C<sub>16</sub>H<sub>4</sub>Cl<sub>4</sub>N<sub>4</sub> (P-1), (001) plane strained biaxially by +1%
functional: HSE06+D3(BJ)
effective mass of electrons: 3.58 m₀

ordered In<sub>0.25</sub>Al<sub>0.75</sub>P (P-4m2)
functional: r²SCAN
unit cell dimension a: 3.941 angstrom
c-axis lattice parameter: 11.16 angstrom
mass density: 3.061 g/cm3
average nearest-neighbor distance: 2.395 angstrom

Ag<sub>2</sub>HfSO<sub>6</sub> (Fm-3m)
functional: GGA-PBEsol
mean atomic volume: 10.4 A^3/atom

LaPdPb (P-6m2), constrained to the LaPdGa lattice
functional: SCAN+rVV10
electronic DOS in a window of about ±0.2 eV centered on the Fermi energy: 0.555 states/eV per atom
mean carrier speed at the Fermi energy: 4.395 10⁵ m/s

pyrite-type SiO<sub>2</sub> (Pa-3)
functional: RPA@r2SCAN
ΔH<sub>f</sub>: -2.56 eV atom⁻¹
experiment: SiO2 (alpha, P3121): formation enthalpy = -910.94 kJ/mol (298 K)

MoNi<sub>3</sub>Ge<sub>2</sub>Si<sub>2</sub> (Amm2)
functional: SevenNet-0 (machine-learned potential)
remark: without LO-TO splitting
ω<sub>max</sub>(Γ): 389 cm^-1

ordered Ga<sub>0.5</sub>Al<sub>0.5</sub>P (Pmm2)
functional: PET-OMAD-S (machine-learned potential)
ΔH<sub>f</sub>: -0.48 eV atom⁻¹

Sr<sub>2</sub>CaMgCl<sub>8</sub> (Cmmm)
functional: GGA-PBEsol
ΔH<sub>f</sub>: -2.33 eV atom⁻¹

Ga<sub>3</sub>Se<sub>2</sub>S (P3m1), (0001) plane strained biaxially by +1.5%
functional: PBEsol+D3(BJ)
effective mass of electrons: 0.11 m₀

TaMoCo5Ni (P4/mmm)
functional: RPA@PBEsol
remark: doubtful: it includes the strain energy of another functional's geometry
ΔH<sub>f</sub>: -0.06 eV atom⁻¹

Hf4InC2Bi (P-6m2), on the lattice of Hf4InC2Sb
functional: GGA-PBEsol
power reflection coefficient at 589 nm: 48.87 %
real part of the complex refractive index at 589 nm: 3.038
optical extinction coefficient at a wavelength of 589 nm: 2.732
real part of the complex refractive index at 193 nm: 1.721
optical extinction coefficient at a wavelength of 193 nm: 2.314

CoZr<sub>4</sub>N<sub>5</sub> (I4/m), (001)-layered antiferromagnetic order
functional: r2SCAN+rVV10
remark: doubtful: it includes the strain energy of another functional's geometry
ΔE vs. the FM-initialized calculation: 33.92 meV per Co atom

GaAl<sub>2</sub>P<sub>3</sub> (P3m1)
functional: MACE-MPA-0 (machine-learned potential)
remark: without LO-TO splitting
ω<sub>max</sub>(Γ): 436 cm^-1

HfRuSi (Pnma)
functional: GGA-PBEsol
calculated VBM–CBM gap: 0.00 eV

ordered AlSe<sub>0.25</sub>S<sub>0.75</sub> (Cm)
functional: rev-vdW-DF2
directional harmonic mean hole mass ⟨1/m<sub>h</sub>*⟩⁻¹: 0.531 m₀

TiNiGe half-Heusler, uniaxial strain ε = +2.4% along [111]
functional: LDA
effective mass of electrons: 0.88 m₀

RbPdAu3C6N6 (P312)
functional: GGA-PBEsol
ΔH<sub>f</sub>: 0.37 eV atom⁻¹

YScN<sub>2</sub> (C2/m), uniaxial strain ε = -4.5% along [010]
functional: LDA
calculated VBM–CBM gap: 0.00 eV

CaCdV<sub>2</sub>O<sub>7</sub> (C2)
functional: r2SCANh
calculated lowest direct bandgap: 4.354 eV

Sr<sub>2</sub>RuCuZn<sub>6</sub> (C2/m), +3% biaxial strain parallel to (001), zero out-of-plane strain
functional: r²SCAN
electronic DOS in a window of about ±0.2 eV centered on the Fermi energy: 0.374 states/eV per atom
strain energy: 14.16 meV/atom
⟨σ<sub>∥</sub>⟩ (tension positive): 3.389 GPa

Li2BaCrO4 (I-42m)
functional: SevenNet-l3i5 (machine-learned potential)
VRH shear modulus G: 27.96 GPa
Hill Young's modulus E<sub>H</sub>: 74.17 GPa
elastic stiffness coefficient c<sub>11</sub>: 118.3 GPa
elastic stiffness coefficient c<sub>12</sub>: 50.09 GPa
elastic stiffness coefficient c<sub>13</sub>: 53.91 GPa
elastic stiffness coefficient c<sub>33</sub>: 91.78 GPa

Fe<sub>2</sub>Co<sub>5</sub>Ni<sub>5</sub> (C2/m), (010) plane strained biaxially by +1%
functional: GGA-PBEsol
net spin moment: 1.37 μ_B/atom

YBi (Pm-3m)
functional: SCAN
remark: doubtful
mean carrier speed at the Fermi energy: 3.557 10⁵ m/s

BaIrPtO6 (P312)
functional: OFR2
calculated VBM–CBM gap: 0.00 eV